Simulation summary

We ran HSE06 ΔSCF on r2SCAN+rVV10 geometries on a C atom (in C8H19O3Ti; bonded to O and 3 C; one of 2 alike) of the adsorbed product of the step O-Ti(OtBu)3* + H2O → O-Ti(OH)(OtBu)2* + tBuOH (earlier: Ti(OtBu)4 binds at O-H and loses OtBu as tBuOH) on hydroxylated anatase TiO2(001) at a terminal OH coverage of 4.7 nm⁻² (coverage 0.78 per nm²) (remark: not checked against measurements; the real surface's full reconstruction is left out; the product may have lower forms) and found that its core-level C 1s binding-energy shift (relative to C bonded to O and 3 C in gaseous Ti(OtBu)4) is 0.18 eV.